| compound | case | theory | remark | result |
|---|---|---|---|---|
| Ni adatom on Ni-terminated δ-Ni2Si(100) | lowest-energy termination, no surface reconstruction | PBEsol | not checked against measurements | effective formation energy (against the bulk, stoichiometric crystal at 300 °C) 0.44 eV |
| polar Pca2₁ phase of HfO2 with 6.25 cat.% Y and compensating vacancies on 1.56% of O sites | stress-free, one Hf30Y2O63 SQS, monodomain, 1 = long axis, 3 = polarization direction with fluorite as the nonpolar reference | HSE06 | not checked against measurements | piezoelectric constant d33 -1.6 pm/V; piezoelectric constant d31 -3.4 pm/V; piezoelectric constant d32 -1.6 pm/V; piezoelectric constant d15 -3.3 pm/V; piezoelectric constant d24 5.6 pm/V; piezoelectric constant d33,f of a clamped film (along c) -3.00 pm/V |